The (11-20) surface of MoCo3Si5 in P3m1 (7.5 Å film) was studied in HISS, where its calculated band gap Eg equals 0.0 eV.

monoclinic Al-Cu compound AlCu(010) in P21/m, No. 11 (d_slab = 10.0 Å) was studied in HSE06 hybrid DFT, where its calculated band gap Eg equals 0.0 eV. In experiments on bulk AlCu (body-centered orthorhombic), the band gap is 0 eV (metallic, no gap).

Within optB88-vdW, orthorhombic Cu-Zn compound Cu2Zn3(100) in Fdd2, No. 43 (d_slab = 6.5 Å) is found to have a calculated band gap Eg of 0.0 eV.

A (110) slab of Co-Ga-Al compound Co2GaAl (~8 Å thick) was studied in r2SCAN meta-GGA, where its calculated band gap Eg equals 0.0 eV.

A (001) slab of Nb-W-Mo compound Nb3WMo2 (~14 Å thick ({110} of the parent cubic lattice), outermost Mo replaced by Co) was studied in HSE06 hybrid DFT, where its calculated band gap Eg equals 0.0 eV.

monoclinic Cd3S2Se(010) in Cc, No. 9 (d_slab = 7.3 Å) was studied in HSE06 hybrid DFT, where its calculated band gap Eg equals 2.4 eV.

Within r2SCAN meta-GGA, the (100) surface of tetragonal LuAgTe2 (lutetium silver telluride) in P-421m, No. 113 (d_slab = 10.3 Å) is found to have a calculated band gap Eg of 1.0 eV.

Within SG4, rhombohedral Mo-Mn-Co compound Mo2Mn3Co in R-3m, No. 166 is found to have a calculated band gap Eg of 0.0 eV.